Computed values

compound & space group & system & functional & result \\
\hline
Na4Ag2SbAs & Amm2 & - & PBE & calculated band gap E_g 0.65 eV \\
TiN (titanium(III) nitride) & - & shear strain of +4.5% between the [001] and [110] directions & PBE & DOS within ~0.2 eV of E_F 0.426 states/eV per atom; average Fermi velocity 6.916 10⁵ m/s; strain energy E_s 9.938 meV atom⁻¹; shear stress 7.400 GPa \\
InNbO2S2 & P21 & +1.6% biaxial strain in the (001) plane, other dimensions held & PBEsol & avg. NN distance r_NN 2.172 Å; minimum first-shell distance around S 2.548 Å; longest S–neighbour distance in the first coordination sphere 3.233 Å \\
Cd2ZnS2Se & Imm2 & - & PBE+D3(BJ) & calculated smallest direct gap 1.148 eV \\
GeSb2O6 & R3 & on the lattice of SnSb2O6 & PBEsol & calculated smallest direct gap 1.538 eV \\
LuPb2TaO6 & P4/mmm & - & CHGNet 0.3.0 (machine-learned potential) & atomic volume 14.5 Å3/atom \\
fluorite-type PtGa2 & Fm-3m & on the lattice of AuGa2 & r2SCAN & DOS within ~0.2 eV of E_F 0.414 states/eV per atom; average Fermi velocity 9.942 10⁵ m/s \\
InGaS2 & P-6m2 & - & SevenNet-0+D3(BJ) (machine-learned potential) & ΔH_f -0.64 eV per atom \\
Na2Mn3O4 & C2/c & - & PBE+U & unit cell dimension a 15.28 Å; lattice parameter b 5.821 Å; length of lattice vector c 5.861 Å; β (conventional cell) 107.3 degrees \\
ZrSiC2 & P3m1 & - & GW (G0W0 from PBE) & calculated band gap E_g 1.13 eV \\
Sc3InGa2N6 & Cm & +0.75% isotropic strain within the (001) plane & PBEsol & unit cell dimension a 16.24 Å; lattice parameter b 3.173 Å; length of lattice vector c 5.396 Å; crystallographic density D_x 6.020 g/cm³; avg. NN distance r_NN 2.153 Å; minimum first-shell distance around Ga 2.097 Å \\
InGa2Al3P6 & Cm & -0.8% uniaxial strain along [001] & PBEsol & atomic volume 21.0 Å3/atom \\